r2SCAN+rVV10 run on a-Si3N4 with 4.3 NH2/nm² and 4.3 NH/nm², etch step (*N)2SiF2 + H2O(g) → (*N)SiF2(OH) + *NH (H2O breaking the Si-N back bond; once the site has reacted with 1 HF), fourfold-coordinated Si, initially 1.59/1.61 Å from its F neighbors and 1.73/1.75 Å from its N neighbors, 1.73 Å bond dissociates, 1.16 nm² simulation cell (remark: its edge-sharing tetrahedra may be unusually reactive; one patch of a glass that a learned potential made; one site of one small amorphous model; the surface is metastable, as it has a lower form) finished: calculated energy gap Eg of the thin slab with its surface states after reaction, before product desorption = 3.96 eV
HSE06-D3(BJ)//r2SCAN+rVV10 run on single-silanol-terminated (101) surface of α-cristobalite SiO2 with a hydroxyl density of 4.9 nm⁻², etch step (*O)3SiF + COF2(g) → (*O)2SiF2 + *OCOF (COF2 breaking the Si-O back bond), 1.63 nm² surface cell finished: calculated HOMO–LUMO gap of the thin slab before the step, including surface states = 7.75 eV, E_HOMO (slab, before reaction, vs. vacuum) = -9.15 eV, lowest unoccupied level of the slab relative to the vacuum level before reaction = -1.40 eV, calculated E_gap (thin slab, incl. surface states, TS) = 7.65 eV, calculated energy gap Eg of the thin slab with its surface states after reaction, before product desorption = 7.77 eV